Simulation summary

With PBE, we obtain for V_Mn^{0} in orthorhombic MnZnF4 (Cmmm, No. 65) (calculated in a cell of 24 atoms) a mean outward NN displacement Δr around the defect of 0.154 angstrom and a maximum atomic displacement in the host lattice of 0.284 angstrom.

With PBEsol, we obtain for As_Cu^{0} in tetragonal ZrCuSiAs (P4/nmm, No. 129) (calculated in a cell of 32 atoms) a mean outward NN displacement Δr around the defect of 0.100 angstrom and a maximum atomic displacement in the host lattice of 0.216 angstrom.

With PBE, we obtain for V_Ge^{0} in tetragonal Hf2Ge (I4/mcm, No. 140) (calculated in a cell of 24 atoms) a mean outward NN displacement Δr around the defect of -0.023 angstrom and a maximum atomic displacement in the host lattice of 0.050 angstrom.

Calculations on Ti_Se^{0} (site 7 of 7) in monoclinic TiPt3SSe7 (Pm, No. 6) (calculated in a cell of 24 atoms) with PBE+D3(BJ) yield a mean outward NN displacement Δr around the defect of 0.207 angstrom and a maximum atomic displacement in the host lattice of 0.743 angstrom.

Calculations on V_Ge^{0} in trigonal germanium (P-3m1, No. 164) (calculated in a cell of 36 atoms) with PBEsol yield a mean outward NN displacement Δr around the defect of -0.366 angstrom and a maximum atomic displacement in the host lattice of 0.459 angstrom.

Calculations on a neutral Si-on-C antisite (next to 1 Hf and 3 Si) in HfSiC2 (P3m1) (32-atom cell) with r2SCAN yield a mean outward NN displacement Δr around the defect of 0.260 angstrom and a maximum atomic displacement in the host lattice of 0.462 angstrom.

Calculations on Al_Ga^{0} (site 2 of 2) in monoclinic Ga4AlSb5 (Cm, No. 8) (calculated in a cell of 30 atoms) with r2SCAN yield a mean outward NN displacement Δr around the defect of 0.012 angstrom and a maximum atomic displacement in the host lattice of 0.014 angstrom.

Calculations on V_Al^{0} (site 1 of 3) in monoclinic GaAl2Sb3 (Cm, No. 8) (calculated in a cell of 36 atoms) with PBEsol yield a mean outward NN displacement Δr around the defect of -0.320 angstrom and a maximum atomic displacement in the host lattice of 0.414 angstrom.

Calculations on Mn_Se^{0} in orthorhombic manganese selenate (Cmcm, No. 63) (calculated in a cell of 36 atoms) with PBEsol (remark: not the ground state) yield a mean outward NN displacement Δr around the defect of 0.034 angstrom and a maximum atomic displacement in the host lattice of 0.114 angstrom.

With rev-vdW-DF2, we obtain for V_Ga^{0} in monoclinic nickel gallium sulfide (C2/m, No. 12) (calculated in a cell of 28 atoms) (remark: doubtful) a mean outward NN displacement Δr around the defect of -0.252 angstrom and a maximum atomic displacement in the host lattice of 0.383 angstrom.

Calculations on a neutral Nb-on-Na antisite in ilmenite-type NaNbO3 (R-3) (40-atom cell) with PBEsol yield a mean outward NN displacement Δr around the defect of -0.236 angstrom and a maximum atomic displacement in the host lattice of 0.356 angstrom.

With PBEsol, we obtain for a neutral O vacancy (site 2 of 3) in Mg2ZnO3 (Cc) (36-atom cell) a mean outward NN displacement Δr around the defect of -0.056 angstrom and a maximum atomic displacement in the host lattice of 0.278 angstrom.

Calculations on a neutral S vacancy (next to 3 Nb) in HfNbS4 (P-3m1) (24-atom cell) with PBE+D3(BJ) yield a mean outward NN displacement Δr around the defect of 0.330 angstrom and a maximum atomic displacement in the host lattice of 0.361 angstrom.

With PBE, we obtain for V_Hf^{0} (site 2 of 2) in orthorhombic Hf3ZrO8 (Amm2, No. 38) (calculated in a cell of 24 atoms) a mean outward NN displacement Δr around the defect of 0.261 angstrom and a maximum atomic displacement in the host lattice of 0.283 angstrom.

With r2SCAN, we obtain for V_Si^{0} (site 2 of 2) in orthorhombic SnGeSi2O8 (Cmm2, No. 35) (calculated in a cell of 24 atoms) a mean outward NN displacement Δr around the defect of 0.134 angstrom and a maximum atomic displacement in the host lattice of 0.224 angstrom.

Calculations on Sn_Se^{0} in rhombohedral SnPt2Se6 (R-3, No. 148) (calculated in a cell of 36 atoms) with PBE+D3(BJ) yield a mean outward NN displacement Δr around the defect of 0.023 angstrom and a maximum atomic displacement in the host lattice of 0.153 angstrom.

With PBEsol, we obtain for Sc_Al^{0} in trigonal Sc2AlN3 (P-3m1, No. 164) (calculated in a cell of 24 atoms) a mean outward NN displacement Δr around the defect of 0.063 angstrom and a maximum atomic displacement in the host lattice of 0.065 angstrom.

With PBE, we obtain for V_Zr^{0} in tetragonal HZO (P-4m2, No. 115) (calculated in a cell of 24 atoms) a mean outward NN displacement Δr around the defect of 0.105 angstrom and a maximum atomic displacement in the host lattice of 0.194 angstrom.

Calculations on W_Nb^{0} (next to 6 Se) in orthorhombic NbWSSe3 (Pmm2, No. 25) (calculated in a cell of 24 atoms) with r²SCAN+rVV10 yield a mean outward NN displacement Δr around the defect of -0.039 angstrom and a maximum atomic displacement in the host lattice of 0.066 angstrom.

With PBEsol, we obtain for V_La^{0} in tetragonal LaNi2Ge2 (I4/mmm, No. 139) (calculated in a cell of 25 atoms) a mean outward NN displacement Δr around the defect of -0.002 angstrom and a maximum atomic displacement in the host lattice of 0.035 angstrom.

With r2SCAN, we obtain for Ru_Pt^{0} in orthorhombic Ru2Pt (Immm, No. 71) (calculated in a cell of 27 atoms) a mean outward NN displacement Δr around the defect of -0.038 angstrom and a maximum atomic displacement in the host lattice of 0.045 angstrom.

With PBEsol, we obtain for V_O^{0} (site 6 of 8) in triclinic silicon dioxide (P1, No. 1) (calculated in a cell of 24 atoms) a mean outward NN displacement Δr around the defect of -0.187 angstrom and a maximum atomic displacement in the host lattice of 0.294 angstrom.

Calculations on a neutral S vacancy (site 3 of 4) in Cd3Zn2S4Se (Cm) (30-atom cell) with PBE yield a mean outward NN displacement Δr around the defect of 0.100 angstrom and a maximum atomic displacement in the host lattice of 0.746 angstrom.

With LDA, we obtain for a neutral Pd-on-Ti antisite in TiPtPd2Si4 (Pm) (32-atom cell) a mean outward NN displacement Δr around the defect of 0.014 angstrom and a maximum atomic displacement in the host lattice of 0.169 angstrom.

With PBEsol, we obtain for a neutral B-on-P antisite (next to 3 B and 1 Ga) in GaBP2 (P3m1) (36-atom cell) a mean outward NN displacement Δr around the defect of -0.220 angstrom and a maximum atomic displacement in the host lattice of 0.333 angstrom.

With PBEsol, we obtain for Al_Y^{0} in orthorhombic Y2Ni8GaAl (Cmmm, No. 65) (calculated in a cell of 36 atoms) a mean outward NN displacement Δr around the defect of -0.058 angstrom and a maximum atomic displacement in the host lattice of 0.240 angstrom.

With PBEsol, we obtain for V_O^{0} (next to 1 Cd and 3 Zn) in trigonal MgCdZn2O4 (P3m1, No. 156) (calculated in a cell of 32 atoms) a mean outward NN displacement Δr around the defect of -0.149 angstrom and a maximum atomic displacement in the host lattice of 0.446 angstrom.

With PBE, we obtain for V_N^{0} (site 4 of 6) in trigonal GaAl2N3 (P3m1, No. 156) (calculated in a cell of 48 atoms) a mean outward NN displacement Δr around the defect of -0.026 angstrom and a maximum atomic displacement in the host lattice of 0.074 angstrom.

Calculations on Mo_Al^{0} (site 6 of 6) in orthorhombic Ti2NbMoAl12 (Pmmm, No. 47) (calculated in a cell of 32 atoms) with PBEsol yield a mean outward NN displacement Δr around the defect of -0.033 angstrom and a maximum atomic displacement in the host lattice of 0.092 angstrom.

With PBE+D3(BJ), we obtain for V_Te^{0} (site 2 of 3) in monoclinic Ga2TeSe (Cm, No. 8) (calculated in a cell of 36 atoms) a mean outward NN displacement Δr around the defect of -0.335 angstrom and a maximum atomic displacement in the host lattice of 0.585 angstrom.

With PBEsol, we obtain for V_O^{0} (next to 2 Co, 1 Fe and 3 Li) in monoclinic Li3FeCo2O6 (C2/m, No. 12) (calculated in a cell of 36 atoms) a mean outward NN displacement Δr around the defect of 0.022 angstrom and a maximum atomic displacement in the host lattice of 0.126 angstrom.

Calculations on Si_Mg^{0} (next to 8 Li, 2 Mg and 4 Si) in cubic Li2MgSi (P-43m, No. 215) (calculated in a cell of 32 atoms) with PBEsol yield a mean outward NN displacement Δr around the defect of -0.055 angstrom and a maximum atomic displacement in the host lattice of 0.123 angstrom.